According to optB88-vdW//rev-vdW-DF2, the reaction Ir(EtCp)(chd)* + O* → Ir(cyclo[CH2CHCHCHCHCH])(EtCp)* + OH* on Ir(111) precovered with 7.4 O per nm² (1.61 nm² cell, chd: 1,3-cyclohexadiene) (remark: the same calculation in rev-vdW-DF2 missed its lab check on clean surfaces' barriers; includes a transfer of charge that depends on the cell, and is probably overstated; an adsorbed state may be short-lived; the barrier may be too high, as the path starts above the reactants' lowest state) has a reaction barrier referenced to the separately adsorbed reactants of 0.87 eV.
According to PBE0-D3(BJ)/SMD//B3LYP-D4, the aqueous reaction with reactants HF and SiH(SiH<sub>3</sub>)<sub>2</sub>(OSiH<sub>3</sub>) and products SiF(SiH<sub>3</sub>)<sub>2</sub>(OSiH<sub>3</sub>) and H<sub>2</sub> (1 M undissociated species in pure water, implicit solvent only) (remark: checked against only a few measurements; the continuum hydrates HF too weakly) has a reaction free energy at 25 °C of -94.9 kJ mol⁻¹.
At the LAK on r2SCAN geometries level, an O atom (bonded to 2 In and 2 Zn; 2.77 Å from the defect) at interstitial H (charge +1; as a hydroxyl; nearest metals Zn at 2.5 Å, Zn at 2.6 Å, In at 2.7 Å, In at 2.8 Å and Ga at 2.9 Å) in amorphous oxide with a metal composition of In:Ga:Zn = 1:1:2 (remark: such values missed their lab check; a learned potential made the glass; includes a lasting rearrangement of the glass) shows a C_Q (e²qQ/h) of ¹⁷O of -3.05 MHz.
According to r2SCAN+rVV10, a slab model of the orthorhombic Pca21 ZrO<sub>2</sub> (011) surface (free-standing, 8 cation layers) (bulk P along [001], 3 surface oxygen per face per 38 Å² cell replaced, each by 2 fluorine atoms) (remark: not checked against measurements) has an effective co-ordination number of cation layer 1, counting inwards from the face with positive bound polarisation charge of 5.7, an effective co-ordination number of cation layer 2, counting inwards from the face with positive bound polarisation charge of 6.9, an effective co-ordination number of cation layer 3, counting inwards from the face with positive bound polarisation charge of 6.2, an effective co-ordination number of cation layer 4, counting inwards from the face with positive bound polarisation charge of 6.3, an effective co-ordination number of cation layer 5, counting inwards from the face with positive bound polarisation charge of 6.4 and an effective co-ordination number of cation layer 6, counting inwards from the face with positive bound polarisation charge of 6.3.
According to HSE06-D3(BJ)//r2SCAN+rVV10 with a CCSD(T) cluster correction, the reaction SiH3(g) + Cl* → SiH3Cl(g) (abstraction by a radical) at a surface Ge atom on Cl-passivated Ge(001)-(2×1) (surface supercell of 2.56 nm²) (remark: not checked against measurements) has an energy of reaction between isolated reactants and isolated products of -1.10 eV, an energy change from separated reactants to products still adsorbed on the surface of -1.42 eV and a desorption energy of the gaseous product of 0.32 eV.
At the scalar-relativistic r2SCAN level, the magnesium–platinum neutral-atom pair in isolation (lowest state found, E<sub>int</sub>/V<sub>nn</sub>, with V<sub>nn</sub> the nuclear repulsion energy) (remark: not checked against measurements; lacks spin-orbit coupling, which matters here) shows a Coulomb screening factor for atoms 1.5 Å apart of 0.00110, a Coulomb screening factor for atoms 1.6 Å apart of 0.000631, a Coulomb screening factor for atoms 1.8 Å apart of 4.66e-05, a Coulomb screening factor for atoms 2 Å apart of -0.000244 and a Coulomb screening factor for atoms 2.2 Å apart of -0.000367.
According to ωB97X-D3(BJ), gaseous Hf(MeCp)2Me⁻ (singlet, anion of: methylbis(methylcyclopentadienyl)hafnium) has a Hf partial atomic charge (Hirshfeld) of 0.32 e, a least positive Hirshfeld charge on one methylcyclopentadienyl ligand of -0.49 e, a most positive Hirshfeld charge on one methylcyclopentadienyl ligand of -0.48 e and a sum of Hirshfeld atomic charges over the CH3 ligand of -0.35 e.
According to HSE06 on r2SCAN geometries, an O atom (bonded to 3 In and 1 Zn at 1.98 to 2.40 Å) in a-InZnO (In:Zn = 1:3) (melt-quench model no. 1, without defects) (remark: such values missed their lab check; a learned potential made the glass) has a C_Q (e²qQ/h) of ¹⁷O of -0.97 MHz.
According to transition-state theory on RPBE with PBEsol's prefactor, an isolated Cu adatom on Ru(0001) with 25% Sn in the top layer (remark: not checked against measurements; the added element's arrangement is assumed) has a surface-diffusion hop rate per path, lowest-barrier direction, 25 °C of 4200 s⁻¹, a surface-diffusion hop rate per path, lowest-barrier direction, 100 °C of 230000 s⁻¹, a surface-diffusion hop rate per path, lowest-barrier direction, 250 °C of 2.3e+07 s⁻¹ and a surface-diffusion hop rate per path, lowest-barrier direction, 400 °C of 2.9e+08 s⁻¹.
At the rev-vdW-DF2//r2SCAN+rVV10 level, hydroxylated α-Al<sub>2</sub>O<sub>3</sub>(0001) (15.3 bridging OH per nm²) with adsorbed W(CO)<sub>6</sub> (not dissociated, surface concentration 0.73E14 cm-2) (remark: not checked against measurements) shows an energy of adsorption, negative when adsorption is favorable of -0.38 eV.
At the HSE06 + transition-state theory with r2SCAN prefactors level, an O vacancy in amorphous In-Ga-Zn oxide (In:Ga:Zn = 4:1:1) (mean over sites) (remark: a learned potential made the glass; not checked against measurements) shows a common logarithm of the vacancy jump frequency in s⁻¹ over the lowest barrier, charge state +2, at 100 °C of 5.2, a common logarithm of the vacancy jump frequency in s⁻¹ over the lowest barrier, charge state +2, at 250 °C of 7.5 and a common logarithm of the vacancy jump frequency in s⁻¹ over the lowest barrier, charge state +2, at 400 °C of 8.7.
According to r2SCAN, β-TiCu<sub>4</sub> (r2SCAN-optimized geometry with lattice parameters b < a < c) has a ⟨v<sub>F</sub>⟩ of 3.61 ×10⁵ m/s.
According to r2SCAN with half a core hole, an O atom (neighbours Ga at 1.85 Å (which has 5 O), Zn at 1.91 Å (4 O), In at 2.13 Å (7 O)) in amorphous In-Ga-Zn oxide (In:Ga:Zn = 1:2:1) (defect-free, quenched sample 2, 1 eV broadening, energy scale calibrated to ZnO's measured peak) (remark: not checked against measurements; a learned potential made the glass) has an O K-edge absorption intensity at the top of peak 1 of 4 (as a cross section) of 1.16 Mb, a maximum cross-section σ<sub>max</sub> of O K-edge absorption peak 2 of 4 of 0.89 Mb, an O K-edge XAS peak height (absolute cross section, 3rd of 4 peaks) of 0.75 Mb and an O K-edge XAS peak cross-section (peak 4 of 4) of 0.55 Mb.
According to HSE06//r2SCAN+rVV10, (100)-(2×1) Si<sub>0.5</sub>Ge<sub>0.5</sub> with a single H on each dimer atom, after trading 3.3 H per nm² for Br (cell area 1.23 nm²) (remark: one random arrangement of the alloy; r2SCAN+rVV10 missed its lab check on level shifts) has a HOMO level of the slab's upper half relative to vacuum of -5.88 eV and a LUMO level of the upper half of the slab relative to vacuum of -4.10 eV.
According to scalar-relativistic r2SCAN, the iron–zirconium neutral-atom pair in isolation (lowest electronic state found, head-on collision, vs. center-of-mass energy) (remark: not checked against measurements; r2SCAN's free Zr atom has a configuration that isn't the lowest in CCSD(T)) has a distance of closest approach at 1 eV of 1.511 Å, a distance of closest approach at 3 eV of 1.459 Å, a distance of closest approach at 10 eV of 1.349 Å, a distance of closest approach at 30 eV of 1.197 Å and a distance of closest approach at 100 eV of 0.988 Å.
According to PBE0-D3(BJ), the gas-phase reaction ZrCl2(NH2)2 → ZrCl2(NH2) + NH2 has a Zr-N bond distance to the departing ligand in the reactant complex of 2.008 Å, a summed Wiberg-Mayer bond order to the departing ligand of 1.12, a relaxed force constant of the breaking bond of 330 N/m, a total Bader charge of the departing ligand in the reactant complex of -0.55 e and a D<sub>e</sub> to unrelaxed fragments of 439 kJ mol⁻¹.
According to PBE0-D3(BJ)//ωB97X-D3(BJ), gaseous Ni(EtCp)2 (name: bis(ethylcyclopentadienyl)nickel) has a vertical ionisation energy (VIE) of 6.43 eV and an adiabatic ionization energy of 6.10 eV.
According to r2SCAN on HSE06 geometries, the Co<sub>Ga</sub> defect in IGZO [No. 10] (Ga and Zn ordered in rows, charge +1, spin 3/2, about Cs symmetry, nucleus: Ga with 5 O at 1.86 to 2.14 Å, 3.32 Å from the atom with the most spin, mean of 2 alike) (remark: the ground state is unsure; the sign means little, as η is near 1) has a ⁶⁹Ga quadrupole coupling constant of -9.61 MHz.
At the r2SCAN level, an O atom (bonded to 1 Ga and 3 Zn; 3.85 Å from the defect) at an O vacancy holding one H (charge -1; as H on metal; the missing O was bonded to 1 Ga and 3 Zn; nearest metals Ga at 1.5 Å, Zn at 1.7 Å, Zn at 1.8 Å, Zn at 2.0 Å and Ga at 3.3 Å) in a-GaZnO (Ga:Zn = 1:1) (remark: such values missed their lab check; a learned potential made the glass; metals trap two of the electrons, and in HSE06 such forms are almost never as stable as charge +1) shows a C_Q (e²qQ/h) of ¹⁷O of -3.11 MHz and an EFG tensor asymmetry of 0.50.
According to r2SCAN, an O atom (bonded to 1 In and 2 Zn at 1.90 to 2.16 Å) in a-InZnO (In:Zn = 1:1) (melt-quench model no. 4, without defects) (remark: such values missed their lab check; a learned potential made the glass) has a C_Q (e²qQ/h) of ¹⁷O of -2.74 MHz and an EFG tensor asymmetry of 0.66.
At the RPBE//rev-vdW-DF2 level, Si-terminated TaSi<sub>2</sub>(10-12) with additional Si adatoms on top (A = 1.53 nm²) (remark: not checked against measurements; lies above a mixture of thinner and denser layers in rev-vdW-DF2) shows an adlayer formation energy per adsorbate at 2.0/nm², with gaseous SiH<sub>4</sub> and H<sub>2</sub> as reference states of -0.14 eV.
According to r2SCAN+rVV10//rev-vdW-DF2, cyclo[CH(Si)CHCHCHCH] in the adsorbed state on the silicon-terminated (10-11) facet of the hexagonal polymorph of MoSi<sub>2</sub> (remark: the same calculation in rev-vdW-DF2 missed its lab check) has a formation energy taking SiH<sub>4</sub>(g), CH<sub>4</sub>(g) and H<sub>2</sub>(g) as reference states of 4.73 eV.
According to HSE06 on r2SCAN geometries, an In atom (bonded to 5 O and 1 H; to 5 O without the defect; 1.96 Å from the defect) at an O vacancy holding one H (charge +1; as H on metal; the missing O was bonded to 3 In and 1 Ga; nearest metals In at 2.0 Å, Ga at 2.0 Å, In at 2.7 Å, In at 3.3 Å and Ga at 3.6 Å) in amorphous oxide with a metal composition of In:Ga:Zn = 2:1:1 (remark: such values missed their lab check, which had only other elements; a learned potential made the glass) has a ¹¹⁵In NMR quadrupolar coupling parameter C_Q of -229 MHz.
At the scalar-relativistic LDA level, the copper–zirconium neutral-atom pair in isolation (most stable electronic state found, E = 0 for the dissociated atoms) (remark: not checked against measurements) shows a pair potential V(r) at r = 2 Å of -1.967 eV and a pair potential V(r) at r = 2.2 Å of -2.741 eV.